First-principles data

| Crystal | Space group | Case | Theory | Computed band gap [eV] |
|---|---|---|---|---|
| trigonal TaTi$_{2}$Se$_{4}$Te$_{2}$ | No. 156 | (0001) plane strained biaxially by +1% | DFT-LDA | 0.00 |
| orthorhombic Rb$_{4}$F$_{3}$Br | No. 47 | - | HSE06 hybrid DFT | 5.74 |